compound  space group  case  method  remark  result
ferroelectric orthorhombic HfO₂  -  Si dopant on a Hf site (Si_Hf), total magnetic moment 1 μB for q = -1 and 0 μB for q = -2  r2SCAN  such values missed their lab check  full width at half maximum of the emission band at 0 K for hole capture at charge -2 0.59 eV
3C-SiC  F-43m  Mn on Si's site, net spin 2 μB at charge +1 and 3 μB at charge 0  r2SCAN  such values missed their lab check  full width at half maximum of the emission band at 0 K for hole capture at charge 0 0.37 eV
rutile (TiO₂)  -  Ir dopant on a Ti site (Ir_Ti), total magnetic moment 0 μB for q = -1 and 1 μB for q = -2  HSE06  depends on the cell's size; the host also self-traps holes; such values missed their lab check  full width at half maximum of the emission band at 0 K for hole capture at charge -2 0.46 eV
α-Al₂O₃  -  Ga-H pair (Ga_Al–Hᵢ), net spin moment: 1 μB for charge -2, 0 μB for charge -3, metastable defect configuration for charge -2  r2SCAN  it has rearranged away from the named sites; the pair isn't bound at some charges; such values missed their lab check  full width at half maximum of the emission band at 0 K for hole capture at charge -3 0.79 eV
wurtzite GaN  P63mc  B on Ga's site next to Li on Ga's site, net spin 1 μB at charge +1 and 0 μB at charge 0, in a metastable form at charge +1  HISS  the same atoms are lower as another defect; such values missed their lab check  emission bandwidth at 0 K for electron capture by a center of charge +1 0.50 eV
wurtzite AlN  P63mc  K on Al's site, net spin 0 μB at charge 0 and 1 μB at charge -1  HISS  the spin is unsure; may be a broken-symmetry spin state; such values missed their lab check  emission bandwidth at 0 K for electron capture by a center of charge 0 0.55 eV; full width at half maximum of the emission band at 0 K for hole capture at charge -1 0.55 eV
diamond cubic Si  Fd-3m  Pt on Si's site next to interstitial F, net spin 1 μB at charge 0 and 0 μB at charge -1, in a metastable form at charge 0  HSE06  such values missed their lab check  emission bandwidth at 0 K for electron capture by a center of charge 0 0.12 eV; full width at half maximum of the emission band at 0 K for hole capture at charge -1 0.09 eV
cubic Y2O3  Ia-3  Sb on Y's site, on the Y site with 6 O neighbours at a mean 2.28 Å, net spin 0 μB at charge +2 and 1 μB at charge +1  DD-r2SCAN  one charge is never the lowest (negative U); such values missed their lab check  emission bandwidth at 0 K for electron capture by a center of charge +2 0.46 eV